Calculated properties

amorphous indium gallium zinc oxide with an atomic ratio of In:Ga:Zn = 5:1:3, O atom (bonded to 2 Ga and 2 Zn; 3.80 Å from the defect) at an O vacancy holding one H (charge -1; as H on metal; the missing O was bonded to 1 Ga and 2 Zn; nearest metals Zn at 2.0 Å, Zn at 2.0 Å, Ga at 2.1 Å, In at 2.6 Å and Ga at 3.3 Å) by HSE06 on r²SCAN geometries (remark: such values missed their lab check; a learned potential made the glass; metals trap two of the electrons, and in HSE06 such forms are almost never as stable as charge +1) → oxygen-17 quadrupolar coupling C_Q 3.40 MHz
gas-phase dissociation TiCpCl⁺ → TiCp + Cl⁺ by ωB97M-V//ωB97X-D3(BJ) (remark: not checked against measurements; a ground state's spin is unsure) → fragmentation energy at 0 K 11.72 eV
gallium zinc oxide (amorphous, 5 Ga per 1 Zn), Ga atom (bonded to 4 O and 1 H; to 4 O without the defect; 2.04 Å from the defect) at interstitial H (charge -1; as H on metal; nearest metals Ga at 1.5 Å, Ga at 2.0 Å, Ga at 3.2 Å, Zn at 3.3 Å and Ga at 3.6 Å) by r2SCAN (remark: not checked against measurements; a learned potential made the glass; usually not the lowest form at this charge; includes a lasting rearrangement of the glass; without the cell's charged background, about 0.2 eV higher per unit of positive charge; with the core hole its sign may differ) → initial-state Ga 1s core-level binding energy shift relative to the Ga average in the defect-free film -0.01 eV, Ga 1s binding energy shift without final-state effects, relative to the same atom in the absence of the defect 0.00 eV
LaRhSi [P213], r2SCAN structure by LAK → G/A (ballistic) across (001) 0.196 ×10¹⁵ S/m², G/A (ballistic) across (110) 0.197 ×10¹⁵ S/m², G/A (ballistic) across (111) 0.202 ×10¹⁵ S/m²
gas-phase reaction TeH(NEtMe) → TeH(NHMe) + C2H4 by CCSD(T)//PBE0-D3(BJ) (remark: not checked against measurements) → one-step activation enthalpy at 298 K 261.0 kJ/mol
interstitial H near the interfaces of the HfO₂/SiO₂/Si(001) structure, 6.5 Å into the Si from interface 1, the upper (001) face of Si against SiO2, bonded to 2 Si at charge +1, bonded to 1 Si at charge -1 by HSE06 (remark: one site in one model; a metastable level; this method missed its lab check) → thermodynamic charge-state transition energy (0/-1) from the top of the silicon valence band 0.67 eV, depth of the (0/-1) transition level below the Si conduction band edge 0.45 eV, thermodynamic transition level ε(0/-1) relative to the valence band maximum of amorphous SiO₂ 4.64 eV, (0/-1) charge transition level below the CBM of amorphous SiO₂ 2.83 eV, thermodynamic transition level ε(0/-1) relative to the valence band maximum of amorphous HfO₂ 3.89 eV, (0/-1) charge transition level below the CBM of amorphous HfO₂ 1.67 eV
N-incorporated GeO₂ on Ge(001), N atom (bonded to 1 H at 1.01 Å and 2 Ge at 1.79 to 1.80 Å; 2.4 Å into the amorphous GeO2 from the interface) in a stack by r²SCAN ΔSCF on HSE06 geometries (remark: atoms' shifts narrowly missed their lab check; one small model of the interface) → N 1s core-level binding energy referenced to the Ge VBM, calibrated against one measured line 398.01 eV
Zn(acac)* → Zn* + acac* on the Cu(111) surface, acac: acetylacetonate by rev-vdW-DF2 (remark: this method puts whole depositions too far uphill) → ΔEr (each adsorbed species calculated separately) 0.80 eV
OH/H-terminated Si₀.₅Ge₀.₅(100) (OH on Si and H on Ge in each dimer, alternating sides of the row), etch step (*Ge)(*GeH)(*Si)Si(OH) + H2O(g) → (*Ge)(*Si)Si(OH)2 + *GeH2 (H2O breaking the Si-Ge dimer bond), at the Si that starts bonded to O at 1.66, Si at 2.36, Ge at 2.40 and Ge at 2.46 Å, whose 2.46 Å bond breaks, 1.22 nm² cell by RPBE//r²SCAN+rVV10 (remark: not checked against measurements; one random arrangement of the alloy) → pre-reaction adsorption energy (negative = favorable) -0.25 eV, reaction energy from separated reactants to product -0.33 eV, ΔE_rxn (separated reactants → product, best site found) -0.39 eV
appearance of Cl⁺ from gas-phase ClF under electron impact (co-products: F + 2 e⁻) by PBE0-D3(BJ)//ωB97X-D3(BJ) (remark: not checked against measurements) → thermodynamic threshold energy at 0 K 15.52 eV
Al(CH₃)F₂* on Mo(321) by rev-vdW-DF2 → nearest surface Mo distance from adsorbate Al 2.83 Å, nearest surface Mo distance from adsorbate F 2.14 Å, Al–C bond length in the adsorbate 1.97 Å, C–H bond length in the adsorbate 1.10 Å, Al–F bond length in the adsorbate 1.83 Å
the reaction cyclo[CH(SiCl3)CHCHCHCH]* → (Cp)* + SiCl3* on Si-terminated CoSi2(111) by optB88-vdW//rev-vdW-DF2 (remark: not checked against measurements) → ΔEr (each adsorbed species calculated separately) -0.54 eV
NF₃/H:4H-SiC(0001), with each top-layer Si bonded to a single H, coverage 1.02 per nm², intact by r²SCAN+rVV10 → shortest nonbonded F···H distance between adsorbate F and surface H 2.80 Å, largest adsorption-induced change in F-N bond length 0.001 Å
gas-phase reaction Pd(dmap)2 + H2O → Pd(OH)(dmap) + Hdmap, dmap: 1-dimethylamino-2-propoxo by PBE0-D3(BJ) (remark: not checked against measurements) → molar enthalpy of reaction, Δ_rH_m, at 298 K 165.5 kJ/mol, reaction entropy at 298 K and 1 bar 73 J/(mol K)
H_i defect in amorphous In-Ga-Zn oxide, cation ratio In:Ga:Zn = 2:2:1, 168-atom sample no. 4 by HISS + transition-state theory with r²SCAN prefactors (remark: a learned potential made the glass; the activation energy is too high, to judge by measurements) → Ea(D) of the defect (q = +1, 100–400 °C) 1.41 eV, lg(D0 / cm² s⁻¹), charge state +1, Arrhenius fit over 100–400 °C -1.3
unimolecular gas-phase decomposition of B(NH₂)₃ to B(NH₂)₂ + NH₂ by r²SCAN-D4//ωB97X-D3(BJ) (remark: not checked against measurements) → BDE at 0 K 5.01 eV
freestanding ZrO₂ membrane with (011) faces and 16 cation layers, derived from the monoclinic P21/c polymorph, bare by r²SCAN+rVV10 (remark: not checked against measurements) → average metal–oxygen bond distance for surface O bonded to 2 cations 1.98 Å, avg. Bader charge of surface O (CN = 2) -1.22 e, average metal–oxygen bond distance for surface O bonded to 3 cations 2.14 Å, avg. Bader charge of surface O (CN = 3) -1.33 e
a free-standing (112) film of 5 cation layers cut from tetragonal (P42/nmc) HfO2, indexed on a 3.6 × 3.6 × 5.2 Å cell, bare, held to its symmetry by r²SCAN+rVV10 (remark: not checked against measurements; keeps its phase only while its symmetry is held; the k-mesh can miss a band edge) → E_vac − E_CBM(bulk) averaged over both faces 1.52 eV
free-standing h-BN monolayer with an P adatom by HSE06 (remark: such sites, shapes and spins missed their lab check) → Bader charge on P (q = -1) -0.24 e
a shorted capacitor of polar (Pca21) HfO2 (111) between Rh(111) electrodes, 6 cation planes thick, fcc Rh strained to fit the film, abrupt single-domain model, polarization counted from cubic fluorite by TASK on r²SCAN+rVV10 geometries (remark: not checked against measurements) → out-of-plane electric field E_film (negative if opposed to the polarization P) 0.7 MV/cm
bare (100) face of TiN, reaction Mo(PhEt)2 → Mo(PhEt)* + PhEt* (Mo(PhEt)2 = bis(ethylbenzene)molybdenum) at a full inhibitor layer of butylphosphonic acid (bound by BuPO3H2 → PC4H10O3* + ½ H2; 5.6 per nm²), 1.78 nm² cell, gas at 10 Pa by transition-state theory on r²SCAN+rVV10 (remark: not checked against measurements; a surface atom is drawn up, over an unknown barrier; from a constrained structure, not a true saddle; its electronic state is in doubt; the final products' energy is unknown; the inhibitors move aside, over an unknown barrier; with estimated vibrations) → log10 of the net rate per site in s⁻¹ at 150 °C, for this reaction in the absence of competing ones -126.2, log10 of the net rate per site in s⁻¹ at 250 °C, for this reaction in the absence of competing ones -102.5, log10 of the net rate per site in s⁻¹ at 350 °C, for this reaction in the absence of competing ones -86.3
amorphous Al₂O₃ with 7.2×10¹⁴ OH/cm², reaction SiMe3Cl → SiC3H9* + Cl* (SiMe3Cl = chlorotrimethylsilane), 1.11 nm² cell by r²SCAN+rVV10 (remark: one patch of a glass that a learned potential made; the slab has a lower form) → Si–O separation at the saddle point for the bond that forms 2.02 Å, dTS(Si–Cl) of the bond cleaved in the reaction 2.35 Å, lower bound on the imaginary frequency along the reaction coordinate at the transition state 93 1/cm
Mn + Re system (two neutral atoms in free space), lowest electronic state found, relative to the separate atoms by scalar-relativistic PBE0 (remark: not checked against measurements; lacks spin-orbit coupling, which matters here) → E_int at R = 1.6 Å 4.166 eV, E_int at R = 1.8 Å 1.652 eV, E_int at R = 2 Å 0.432 eV, E_int at R = 2.2 Å -0.196 eV
gaseous Ga(OSiH3), name: (siloxo)gallium by CCSD(T)//ωB97X-D3(BJ) (remark: not checked against measurements; more diffuse functions might bind the anion more; the ion is at best metastable) → EA_ad -0.03 eV, negative-ion vertical detachment energy 0.16 eV